First-principles data

With r²SCAN on HSE06 geometries, we obtain for Nb on Hf's site next to Si on Hf's site in monoclinic HfO2 [P21/c] (charge -2, spin 1/2, about C1 symmetry, nucleus: Nb with 7 O at 2.09 to 2.30 Å, part of the defect and with the most spin) (remark: transition-metal guests' couplings missed their lab check; may be spin-contaminated; the orbital term is left out, and may be large; in a test radical the isotropic part was over 25% off the all-electron value) an axial ⁹³Nb hyperfine coupling b (A∥ = a + 2b) of 50.5 MHz.

With TASK on r²SCAN geometries, we obtain for crystalline Si3Ge (P-4m2) with 3.8×10²⁰ cm⁻³ of N impurities at 1.04% Si-site occupancy (ordered alloy, q = 0 dopants in a periodic supercell, 4 Si first neighbours, undoped-host r2SCAN lattice parameters, site symmetry Cs, scalar-relativistic) (remark: not checked against measurements) a computed band gap of the undoped host of 0.756 eV.

Calculations on an excess Ir atom in non-crystalline Ta2O5 (charge state q = 0, lowest-energy site per supercell, averaged over supercells) with r2SCAN (remark: this method missed its lab check; a learned potential made the glass) yield a distance from Ir to its nearest atom of 1.96 Å.

With rev-vdW-DF2, we obtain for the reaction HCOOH* → CHOH* + O* on Mo(321) precovered with 6.3 Br per nm² (1.11 nm² cell) a O-C distance in the transition state (breaking bond) of 1.78 Å, a magnitude of the transition state's imaginary frequency (rigid slab) of 488 cm-1, a net Bader charge on the adsorbate in the transition state of -1.22 e and a zero-point correction to the forward barrier of -0.06 eV.

With PBEsol (partly with r²SCAN force constants) + T-matrix, we obtain for Ga on Sn's site in rutile SnO2 [P42/mnm] (charge -1) (remark: not checked against measurements; the defect's scattering is probably a little low; a charged defect's resonance can depend on the cell's size) a lowest resonant phonon-scattering frequency (sharp or broad, from the scattering phase shifts) of 3.9 THz.

Calculations on interfacial Cl in the Cu(111)/Al2O3(0001) coincidence interface (alpha polymorph of Al2O3, O-terminated) (site of lowest segregation energy, one solute atom per 0.72 nm², near-coincidence match of 13:4 surface cells, in-plane rotation 13.9°, misfit accommodated by straining Al2O3 -4.2% and -4.2%) with r2SCAN (remark: an idealized interface, with no sites tried inside the Al2O3; the host has moments that may be an artifact) yield a shortest Cl-Cu distance from the solute of 2.18 Å, a Bader charge of the Cl solute of -0.60 e and a Voronoi volume of the Cl solute of 13.2 Å³.

With r2SCAN, we obtain for an unsupported nanowire of diameter 1.47 nm with its axis along [100], made of OsAl [Pm-3m, cubic] (periodic Al19Os19 cell of 38 atoms, current parallel to the wire at 300 K, weighted by atomic-sphere projections) (remark: magnetic here, unlike the bulk, perhaps spuriously; functionals differ widely on its moments) a share of the ballistic conductance (on the undercoordinated atoms) of 59.0 %.

Calculations on one impact of a neutral 25 eV Xe atom on MoS2 in the monolayer limit (0° incidence, targeted 0.1 Å from the highest Mo, straight-line path 1.77 Å from one top-layer S atom and 1.80 Å from another, 0 K slab, z positive into the surface from the host's highest atom) with r²SCAN molecular dynamics (remark: one trajectory, not a mean) yield a distance from the projectile to its nearest atom (at 111.6 fs) of 2.83 Å, a distance from the projectile to its nearest atom (at 196.6 fs) of 2.52 Å, a distance from the projectile to its nearest atom (at 230.5 fs) of 2.74 Å, a distance from the projectile to its nearest atom (at 255.4 fs) of 3.24 Å and a distance from the projectile to its nearest atom (at 303.7 fs) of 4.47 Å.

Calculations on the reaction Ge-Se + CH3OH → Ge-OCH3 + H-Se of one molecule with one Ge-Se bond in a-GeSe (at the bond site of the lowest-energy saddle point identified) with r²SCAN+rVV10 (remark: barely checked against measurements; a learned potential made the glass; probably about 0.2 eV too low, to judge by coupled cluster on molecules; a higher saddle may lie on the way) yield an activation barrier (from the molecule's lowest state beside the bond) of 1.27 eV.

With r2SCAN, we obtain for zirconium-doped c-SrTiO3 (Pm-3m) (Zr on 6.25% of Ti sites, 1.0×10²¹ Zr atoms per cm³) (without spin-orbit coupling, periodic arrangement of neutral dopant atoms, undoped bulk r2SCAN cell dimensions) (remark: not checked against measurements; forms that distort the whole host were lower) a shift of the valence band edge on doping (aligned at the host's cores) of -0.026 eV, a spectral weight kept by the valence band edge of 100 %, a share of the valence band edge on Zr of 0.0 %, a shift of the conduction band edge on doping (aligned at the host's cores) of 0.039 eV, a spectral weight kept by the conduction band edge of 88 % and a share of the conduction band edge on Zr of 0.8 %.

Calculations on W on the Al site in AlN (defect charge +2, spin moment 1 μB, 1×10²⁰ defects per cm³, 300 K, BTE-RTA, phonon-electron scattering not included) with PBEsol (partly with r²SCAN force constants) + T-matrix and Boltzmann transport (remark: the same calculation in r2SCAN missed its lab check on dopants that give free carriers; the defect's scattering is probably a little low; leaves out scattering by the defect's spin or reorientation; from a small supercell, whose images affect the defect strongly; the force constants are rough; sensitive to a small gap between the defect's levels) yield a phonon frequency (below which 50% of the heat is carried) of 6.7 THz and a phonon mean free path (below which 50% of the heat is carried) of 37 nm.

Calculations on the O-Ti pair (O_i–Ti_In) in bixbyite In2O3 (charge +2, spin 1/2, on the In site with 6 O at a mean 2.19 Å, about C1 symmetry, nucleus: In with 6 O at 2.10 to 2.31 Å, 4.52 Å from the atom with the most spin) with PBEsol on HSE06 geometries (remark: the isotropic part lacks core polarization) yield an isotropic ¹¹⁵In hyperfine coupling a of -14.2 MHz and an axial ¹¹⁵In hyperfine coupling b (A∥ = a + 2b) of -0.06 MHz.